Calculated properties

Calculations on Hg₃PbMg₂Se₃Te₃ (Cm, #8) with GGA-PBEsol yield a hole mass (harmonic mean over directions) of 0.266 m_e, a shear modulus (Hill average) of 10.73 GPa, a Young's modulus (Hill average) of 29.11 GPa, a Poisson's ratio (Hill average) of 0.356 and a longitudinal speed of sound in a polycrystal of 2.732 km/s.

With GGA-PBEsol, we obtain for AlCo₃Ti₂ (R3̄m, #166) a lowest optical phonon at the zone centre (negative if imaginary) of 46.61 cm⁻¹.